* bare hex-La2O3(0001), ordered monolayer of the carboxylic acid C5H10O2 (R-COOH → RCOO* + H*, R = butyl, H* on a surface anion), 2.99 molecules per nm², 2 per cell: BEEF-vdW on rev-vdW-DF2 geometries (remark: not checked against measurements; includes a rearrangement of the surface) reaction energy per molecule (from the uncoated surface and the gas, negative if favourable) -1.80 eV
* clean Ir(111) single-crystal surface, ordered monolayer of the alkyne C12H5F17 (R-C≡CH → RCC* + ½ H2, R = 1H,1H,2H,2H-perfluorodecyl), 3.14 molecules per nm², 2 per cell: r2SCAN+rVV10 on rev-vdW-DF2 geometries (remark: not checked against measurements; a thicker slab probably binds a little more strongly) reaction energy per molecule (from the uncoated surface and the gas, negative if favourable) -2.90 eV
* bare β-Mo2N(001), ordered monolayer of the carboxylic acid C9H18O2 (R-COOH → RCOO* + ½ H2, R = octyl), 5.54 molecules per nm², 1 per cell: optB88-vdW on rev-vdW-DF2 geometries (remark: not checked against measurements; r2SCAN+rVV10's magnetism here may be an artefact; the uncoated surface has a lower, rebuilt form) reaction energy per molecule (from the uncoated surface and the gas, negative if favourable) -3.41 eV
* pristine (10-10) face of GaN, ordered monolayer of the amine C6H7N (R-NH2 → RNH2*, R = phenyl), 3.04 molecules per nm², 1 per cell: r2SCAN+rVV10 on rev-vdW-DF2 geometries (remark: not checked against measurements; protons moved, so the layer isn't quite the equation's product) reaction energy per molecule (from the uncoated surface and the gas, negative if favourable) -2.92 eV
* pristine (110) face of RuAl, ordered monolayer of the carboxylic acid C12H24O2 (R-COOH → RCOO* + ½ H2, R = undecyl), 5.32 molecules per nm², 2 per cell: optB88-vdW on rev-vdW-DF2 geometries (remark: not checked against measurements; r2SCAN+rVV10's magnetism here may be an artefact) reaction energy per molecule (from the uncoated surface and the gas, negative if favourable) -2.72 eV
* bare tetragonal SrTiO3(001), TiO2-ended, ordered monolayer of the alcohol C8H18O (R-OH → RO* + H*, R = octyl, H* on a surface anion), 4.95 molecules per nm², 3 per cell: rev-vdW-DF2 (remark: not checked against measurements) reaction energy per molecule (from the uncoated surface and the gas, negative if favourable) -1.87 eV, reaction energy per area (from the uncoated surface and the gas, negative if favourable) -9.3 eV/nm²
* bare Ni(111), ordered monolayer of the phosphonic acid C12H11O3P (R-PO(OH)2 → RPO3H* + ½ H2, R = biphenyl-4-yl), 3.85 molecules per nm², 2 per cell: rev-vdW-DF2 (remark: not checked against measurements) reaction energy per molecule (from the uncoated surface and the gas, negative if favourable) -2.14 eV, reaction energy per area (from the uncoated surface and the gas, negative if favourable) -8.2 eV/nm², work function of the uncoated surface 5.37 eV
* clean Al(111) single-crystal surface, ordered monolayer of the alkyne C14H26 (R-C≡CH → RCC* + ½ H2, R = dodecyl), 3.63 molecules per nm², 1 per cell: rev-vdW-DF2 (remark: not checked against measurements; a thicker slab binds a little more weakly) reaction energy per molecule (from the uncoated surface and the gas, negative if favourable) -1.47 eV, reaction energy per area (from the uncoated surface and the gas, negative if favourable) -5.3 eV/nm²
* pristine (110) face of RuO2, ordered monolayer of the phosphonic acid C6H7O3P (R-PO(OH)2 → RPO3H* + H*, R = phenyl, H* on a surface anion), 5.1 molecules per nm², 2 per cell: BEEF-vdW on rev-vdW-DF2 geometries (remark: not checked against measurements; r2SCAN+rVV10's magnetism here may be an artefact; not every molecule is bonded to the surface; protons moved, so the layer isn't quite the equation's product; without spin, though the layer may be magnetic) reaction energy per molecule (from the uncoated surface and the gas, negative if favourable) -1.71 eV
* clean Rh(111) single-crystal surface, ordered monolayer of the carboxylic acid C8H8O2 (R-COOH → RCOO* + ½ H2, R = benzyl), 4.6 molecules per nm², 2 per cell: BEEF-vdW on rev-vdW-DF2 geometries (remark: not checked against measurements) reaction energy per molecule (from the uncoated surface and the gas, negative if favourable) -0.56 eV, work function of the uncoated surface 5.36 eV
* bare NiAl(110), ordered monolayer of the carboxylic acid C7HF5O2 (R-COOH → RCOO* + ½ H2, R = pentafluorophenyl), 2.89 molecules per nm², 1 per cell: rev-vdW-DF2 (remark: not checked against measurements) reaction energy per molecule (from the uncoated surface and the gas, negative if favourable) -1.85 eV, reaction energy per area (from the uncoated surface and the gas, negative if favourable) -5.3 eV/nm², work function of the uncoated surface 4.91 eV
* clean Au(111) single-crystal surface, ordered monolayer of the alcohol C10H5F17O (R-OH → RO* + ½ H2, R = 1H,1H,2H,2H-perfluorodecyl), 2.29 molecules per nm², 1 per cell: BEEF-vdW on rev-vdW-DF2 geometries (remark: not checked against measurements; without the herringbone reconstruction) reaction energy per molecule (from the uncoated surface and the gas, negative if favourable) 0.38 eV, work function of the uncoated surface 5.38 eV
* clean Cu(100) single-crystal surface, ordered monolayer of the carboxylic acid C8H8O2 (R-COOH → RCOO* + ½ H2, R = benzyl), 3.94 molecules per nm², 2 per cell: BEEF-vdW on rev-vdW-DF2 geometries (remark: not checked against measurements) reaction energy per molecule (from the uncoated surface and the gas, negative if favourable) -0.90 eV, work function of the uncoated surface 4.75 eV
* clean Mo(110) single-crystal surface, ordered monolayer of the phosphonic acid C6H2F5O3P (R-PO(OH)2 → RPO3H* + ½ H2, R = pentafluorophenyl), 4.09 molecules per nm², 2 per cell: optB88-vdW on rev-vdW-DF2 geometries (remark: not checked against measurements) reaction energy per molecule (from the uncoated surface and the gas, negative if favourable) -3.53 eV
* clean Ta(110) single-crystal surface, ordered monolayer of the alkyne C10H18 (R-C≡CH → RCC* + ½ H2, R = octyl), 4.35 molecules per nm², 1 per cell: BEEF-vdW on rev-vdW-DF2 geometries (remark: not checked against measurements) reaction energy per molecule (from the uncoated surface and the gas, negative if favourable) -4.11 eV, work function of the uncoated surface 5.01 eV
* H-covered diamond(111) with one H per top C site, ordered monolayer of the alkene C8H8 (C-H* + R-CH=CH2 → C-CH2CH2R*, R = phenyl), 5.21 molecules per nm², 2 per cell: r2SCAN+rVV10 on rev-vdW-DF2 geometries (remark: not checked against measurements) reaction energy per molecule (from the uncoated surface and the gas, negative if favourable) -0.35 eV
* pristine (100) face of TiN, ordered monolayer of the alkyne C20H38 (R-C≡CH → RCC* + ½ H2, R = octadecyl), 3.74 molecules per nm², 1 per cell: BEEF-vdW on rev-vdW-DF2 geometries (remark: not checked against measurements) reaction energy per molecule (from the uncoated surface and the gas, negative if favourable) -1.37 eV, work function of the uncoated surface 3.15 eV
* bare WC(0001), ending in W, ordered monolayer of the phosphonic acid C8H19O3P (R-PO(OH)2 → RPO3H* + ½ H2, R = octyl), 3.9 molecules per nm², 2 per cell: BEEF-vdW on rev-vdW-DF2 geometries (remark: not checked against measurements) reaction energy per molecule (from the uncoated surface and the gas, negative if favourable) -2.73 eV, work function of the uncoated surface 5.11 eV
* bare rutile SnO2(110), ordered monolayer of the phosphonic acid C11H26NO3P (R-PO(OH)2 → RPO3H* + H*, R = 11-aminoundecyl, H* on a surface anion), 2.33 molecules per nm², 1 per cell: r2SCAN+rVV10 on rev-vdW-DF2 geometries (remark: not checked against measurements; sensitive to the slab's thickness; protons moved, so the layer isn't quite the equation's product) reaction energy per molecule (from the uncoated surface and the gas, negative if favourable) -5.11 eV
* bare rutile GeO2(110), ordered monolayer of the carboxylic acid C9H18O2 (R-COOH → RCOO* + H*, R = octyl, H* on a surface anion), 3.74 molecules per nm², 2 per cell: rev-vdW-DF2 (remark: not checked against measurements; sensitive to the slab's thickness) reaction energy per molecule (from the uncoated surface and the gas, negative if favourable) -2.52 eV, reaction energy per area (from the uncoated surface and the gas, negative if favourable) -9.4 eV/nm²
* bare Ag(111), ordered monolayer of the carboxylic acid C11H5F17O2 (R-COOH → RCOO* + ½ H2, R = 1H,1H,2H,2H-perfluorodecyl), 2.78 molecules per nm², 1 per cell: optB88-vdW on rev-vdW-DF2 geometries (remark: not checked against measurements) reaction energy per molecule (from the uncoated surface and the gas, negative if favourable) -1.45 eV
* clean Pt(111) single-crystal surface, ordered monolayer of the carboxylic acid C7H5F9O2 (R-COOH → RCOO* + ½ H2, R = 1H,1H,2H,2H-perfluorohexyl), 3 molecules per nm², 1 per cell: optB88-vdW on rev-vdW-DF2 geometries (remark: not checked against measurements) reaction energy per molecule (from the uncoated surface and the gas, negative if favourable) -0.98 eV
* clean Ru(10-10) single-crystal surface, ordered monolayer of the thiol C4H10S (R-SH → RS* + ½ H2, R = butyl), 3.49 molecules per nm², 2 per cell: r2SCAN+rVV10 on rev-vdW-DF2 geometries (remark: not checked against measurements) reaction energy per molecule (from the uncoated surface and the gas, negative if favourable) -2.79 eV, work function of the uncoated surface 4.83 eV
* bare rutile TiO2(110), ordered monolayer of the carboxylic acid C9H18O2 (R-COOH → RCOO* + H*, R = octyl, H* on a surface anion), 2.61 molecules per nm², 1 per cell: optB88-vdW on rev-vdW-DF2 geometries (remark: not checked against measurements; sensitive to the slab's thickness) reaction energy per molecule (from the uncoated surface and the gas, negative if favourable) -2.57 eV
* bare Re(0001), ordered monolayer of the thiol C12H26S (R-SH → RS* + ½ H2, R = dodecyl), 5.08 molecules per nm², 1 per cell: rev-vdW-DF2 (remark: not checked against measurements) reaction energy per molecule (from the uncoated surface and the gas, negative if favourable) -2.83 eV, reaction energy per area (from the uncoated surface and the gas, negative if favourable) -14.4 eV/nm², work function of the uncoated surface 5.29 eV
* 4H-SiC(0001), with one OH on each top Si atom, ordered monolayer of the silanetriol C11H26O4Si (O-H* + R-Si(OH)3 → O-Si(OH)2R* + H2O, R = 11-hydroxyundecyl), 4.07 molecules per nm², 1 per cell: r2SCAN+rVV10 on rev-vdW-DF2 geometries (remark: not checked against measurements; on the hexagonally stacked one of this polytype's two terraces; the silanes aren't cross-linked) reaction energy per molecule (from the uncoated surface and the gas, negative if favourable) -1.42 eV
* bare monoclinic WO3(001), ordered monolayer of the thiol C7H8S (R-SH → RS* + H*, R = benzyl, H* on a surface anion), 1.84 molecules per nm², 1 per cell: rev-vdW-DF2 (remark: not checked against measurements; protons moved, so the layer isn't quite the equation's product) reaction energy per molecule (from the uncoated surface and the gas, negative if favourable) -1.17 eV, reaction energy per area (from the uncoated surface and the gas, negative if favourable) -2.2 eV/nm²
* bare MgO(100), ordered monolayer of the phosphonic acid C8H19O3P (R-PO(OH)2 → RPO3H* + H*, R = octyl, H* on a surface anion), 4.55 molecules per nm², 2 per cell: optB88-vdW on rev-vdW-DF2 geometries (remark: not checked against measurements; protons moved, so the layer isn't quite the equation's product; the molecules pull a cation off the surface, and may etch it) reaction energy per molecule (from the uncoated surface and the gas, negative if favourable) -3.61 eV
* bare β-Mo2N-type tetragonal W2N(001), ordered monolayer of the amine C8H19N (R-NH2 → RNH2*, R = octyl), 3.64 molecules per nm², 2 per cell: BEEF-vdW on rev-vdW-DF2 geometries (remark: not checked against measurements; the uncoated surface has a lower, rebuilt form) reaction energy per molecule (from the uncoated surface and the gas, negative if favourable) -1.46 eV
* bare wurtzite ZnO(10-10), ordered monolayer of the thiol C6H6S (R-SH → RS* + H*, R = phenyl, H* on a surface anion), 2.39 molecules per nm², 2 per cell: rev-vdW-DF2 (remark: not checked against measurements) reaction energy per molecule (from the uncoated surface and the gas, negative if favourable) -2.31 eV, reaction energy per area (from the uncoated surface and the gas, negative if favourable) -5.5 eV/nm²
* clean Ti(0001) single-crystal surface, ordered monolayer of the carboxylic acid C5H10O2 (R-COOH → RCOO* + ½ H2, R = butyl), 4.49 molecules per nm², 1 per cell: BEEF-vdW on rev-vdW-DF2 geometries (remark: not checked against measurements; r2SCAN+rVV10's magnetism here may be an artefact; a carboxylate has bent over, and binds through its carbon too; without spin, though the layer may be magnetic) reaction energy per molecule (from the uncoated surface and the gas, negative if favourable) -4.53 eV
* pristine (10-10) face of AlN, ordered monolayer of the amine C10H6F17N (R-NH2 → RNH2*, R = 1H,1H,2H,2H-perfluorodecyl), 3.24 molecules per nm², 1 per cell: rev-vdW-DF2 (remark: not checked against measurements; protons moved, so the layer isn't quite the equation's product) reaction energy per molecule (from the uncoated surface and the gas, negative if favourable) -3.25 eV, reaction energy per area (from the uncoated surface and the gas, negative if favourable) -10.5 eV/nm²